Simulation summary

PBEsol gives AuIn3 (C2/m) (-1.5% biaxial strain in the (001) plane) a N(E) within ~0.2 eV of EF of 0.397 states/eV per atom and a mean in-plane stress σ∥ (positive = tensile) of -0.743 GPa. optB88-vdW gives L10 PtMn (ε_biax = +0.5% in the (110) plane) (remark: not the ground state) a N(E) within ~0.2 eV of EF of 0.504 states/eV per atom, a mean Fermi speed of 5.313 10⁵ m/s, a degree of spin polarisation around EF of -32.73 %, a maximum spin magnetic moment on a single atom of 3.795 Bohr magnetons, an E_strain of 0.572 meV/atom and a mean in-plane stress σ∥ (positive = tensile) of 1.207 GPa. Experiment gives unstrained PtMn (P4/mmm) an ordered moment of 4.3 μB (for Mn, neutron diffraction). LDA gives MoCrSe6 (Pm, monoclinic) (pressure: 4.5 GPa) a N(E) within ~0.2 eV of EF of 0.375 states/eV per atom. PBEsol gives MnCoAgGe (F-43m, cubic) a N(E) within ~0.2 eV of EF of 0.824 states/eV per atom, a mean Fermi speed of 3.478 10⁵ m/s, a degree of spin polarisation around EF of -31.67 % and a maximum spin magnetic moment on a single atom of 3.378 Bohr magnetons. LDA predicts that Sr2HfNbO6 (P4/mmm, tetragonal) has a N(E) within ~0.2 eV of EF of 0.221 states/eV per atom. PBEsol predicts that CoNiSi4 (R-3m, rhombohedral) (+1% (10-10) biaxial strain, out-of-plane dimension fixed) has a N(E) within ~0.2 eV of EF of 0.185 states/eV per atom, an E_strain of 3.265 meV/atom and a mean in-plane stress σ∥ (positive = tensile) of 4.051 GPa. PBEsol predicts that TiCoGa5 (P4/mmm, tetragonal) has a N(E) within ~0.2 eV of EF of 0.426 states/eV per atom. PBE predicts that Nb2GeS (Imm2, orthorhombic) (remark: doubtful) has a N(E) within ~0.2 eV of EF of 0.196 states/eV per atom.